Computed values

When Mg4SSe2Te (R3m) is calculated with vdW-DF-C09, the computed band gap is 1.57 eV. When HfTe2 (P6_3mc, #186) (-1.6% biaxial strain in the (0001) plane) is calculated with HSE06+D3(BJ), the computed band gap is 0.00 eV. We ran CAM-B3LYP on C2H4FNS (P-1, #2) (at 3 GPa) (remark: doubtful: the step to a band edge, which was taken from another method's bands, may not hold here) and found that its computed band gap is 6.89 eV. When In4GaAlAs6 (Cm, #8) is calculated with PBE0, the computed band gap is 1.35 eV. We ran HSE06+D3(BJ) on C28H16N2 (C2/c, #15) (remark: doubtful: the cell isn't fully relaxed) and found that its computed band gap is 2.16 eV. When NaTlAu2I4 (I222) is calculated with LC-ωPBE, the computed band gap is 7.74 eV. We ran GW (G0W0 from HSE06) on In3GaAl2Sb6 (Cm, #8) (Cm order with 50% unlike pairs) and found that its computed band gap is 0.84 eV. When stannite Cu2CdSnS4 (I-42m) (-0.5% uniaxial strain along [110]) is calculated with SCAN, the computed band gap is 0.30 eV. Experiment gives unstrained Cu2CdSnS4 (I-42m) a band gap of 1.41 eV.